First-principles data

r²SCAN run on SmHO (P4/nmm) finished: volume per atom = 13.7 Å3/atom